{"compound": "chalcopyrite GeMgP₂", "method": "r²SCAN+rVV10", "D_calc [g/cm3]": 3.02, "energy relative to competing phases [meV per atom]": 12, "cohesive energy per atom [eV per atom]": 3.64, "measured": "GeMgP2 (sphalerite, F-43m): density = 2.92 g/cm³ (298 K, X-ray)"}
{"compound": "strontium nickel aluminum silicide SrNiAl₄Si₂", "space_group": "R3̄m", "method": "DFT (r2SCAN)", "D_calc [g/cm3]": 3.29, "energy relative to competing phases [meV per atom]": 40, "cohesive energy per atom [eV per atom]": 4.15, "density of states at the Fermi energy [per eV per atom]": 0.35}
{"compound": "lanthanum nickel telluride La₂Ni₂Te", "space_group": "R3̄m", "method": "DFT (r2SCAN)", "D_calc [g/cm3]": 6.91, "cohesive energy per atom [eV per atom]": 4.77, "density of states at the Fermi energy [per eV per atom]": 0.773}
{"compound": "strontium tin selenide SrSnSe₂", "space_group": "C2/c", "method": "r²SCAN+rVV10", "D_calc [g/cm3]": 5.10, "cohesive energy per atom [eV per atom]": 4.10}
{"compound": "RbPd2P2", "space_group": "Cmcm", "method": "DFT (r2SCAN)", "D_calc [g/cm3]": 5.07, "energy relative to competing phases [meV per atom]": -14, "cohesive energy per atom [eV per atom]": 3.73, "density of states at the Fermi energy [per eV per atom]": 0.28}
{"compound": "AgSbTe3", "space_group": "R-3m", "method": "r²SCAN+rVV10", "D_calc [g/cm3]": 7.11, "energy relative to competing phases [meV per atom]": 72, "cohesive energy per atom [eV per atom]": 2.71, "density of states at the Fermi energy [per eV per atom]": 0.46}
{"compound": "Ga₃Ir₃Li₃NbTa₂", "space_group": "P3m1", "method": "DFT (r2SCAN)", "D_calc [g/cm3]": 12.18, "energy relative to competing phases [meV per atom]": 0, "cohesive energy per atom [eV per atom]": 5.41}
{"compound": "Ce₄PdGa₁₂ intermetallic", "space_group": "Im3̄m", "method": "DFT (r2SCAN)", "D_calc [g/cm3]": 7.52, "energy relative to competing phases [meV per atom]": 26, "cohesive energy per atom [eV per atom]": 3.82, "density of states at the Fermi energy [per eV per atom]": 0.58}
{"compound": "platinum aluminum oxide Pt₅Al₂O₄", "space_group": "P3m1", "method": "DFT (r2SCAN)", "D_calc [g/cm3]": 13.91, "energy relative to competing phases [meV per atom]": 44, "density of states at the Fermi energy [per eV per atom]": 0.42}
{"compound": "Bi₂O₁₂Sr₂Ti₃Zn", "space_group": "Cmm2", "method": "DFT (r2SCAN)", "D_calc [g/cm3]": 6.17, "energy relative to competing phases [meV per atom]": 49, "cohesive energy per atom [eV per atom]": 5.56}
{"compound": "CrFeNi2B4", "space_group": "Pmm2", "method": "DFT (r2SCAN)", "D_calc [g/cm3]": 6.92, "energy relative to competing phases [meV per atom]": 29, "cohesive energy per atom [eV per atom]": 5.56, "density of states at the Fermi energy [per eV per atom]": 0.33}
{"compound": "bismuth gallium oxide BiGa₂O₆", "space_group": "P4₂/mnm", "method": "DFT (r2SCAN)", "D_calc [g/cm3]": 7.26, "energy relative to competing phases [meV per atom]": 193, "cohesive energy per atom [eV per atom]": 4.12, "density of states at the Fermi energy [per eV per atom]": 0.50}